Simulation summary

We ran GGA-PBE on CoPdGeSi [P21] and found that its density of states within about 0.2 eV of the Fermi level is 0.496 states/eV per atom.

When a neutral P vacancy (site 1 of 2) in Ga2NP [P3m1] (32-atom cell) is calculated with GGA-PBEsol, the calculated gap between filled and empty levels is 0.000 eV.

We ran MACE-MPA-0 (machine-learned potential) on Al6SiGe [P-6m2] and found that its bulk modulus is 64 GPa.

We ran PBE+D3 on Hg incorporated on the Al sublattice in orthorhombic AlBN2 [Pmc21] (12.5% Hg) and found that its net spin moment of the cell is 0.994 μB and its largest spin moment on one atom is 0.323 μB.

When a (110) slab of anatase HfO2 (5.7 Å film) is calculated with LDA, the electron affinity is 3.41 eV. Experiment gives HfO2 (phase not stated) an electron affinity of 2.7 eV.

When a nanosheet of rhombohedral InGaSe3 [R3m] (1 layer) is calculated with LDA (remark: doubtful), the electron affinity is 5.92 eV.

When a (100) slab of orthorhombic InAl2As2Sb [Imm2] (4.2 Å film) is calculated with GGA-PBEsol, the surface energy is 0.53 J/m2.

When the (11-20) surface of Mg2CdZnO4 [P3m1] (5.0 Å film) is calculated with GGA-PBE, the ionization energy is 5.61 eV.